First-principles data

compound	case	theory	remark	energy change from the stoichiometric interface (relative to O2 and F2 at 0 K, uncorrected) [eV per O replaced]
a shorted capacitor of polar (Pca21) ZrO2 (111) between Ru(0001) electrodes	6 cation planes thick, hcp Ru strained to fit the film, abrupt single-domain model, polarization counted from cubic fluorite, with 1/2 O removed and 1/2 F added for each outermost cation at its top interface, polarized toward the top interface	LDA on r²SCAN+rVV10 geometries	not checked against measurements; includes any change in the interface's reconstruction	-0.16